Computed values

According to PBE+D3, orthorhombic NaTl (Cmmm) (remark: doubtful: it includes the strain energy of another functional's geometry) has an energy difference ΔE with respect to the Fd3̄m ordered configuration of 46.92 meV atom⁻¹.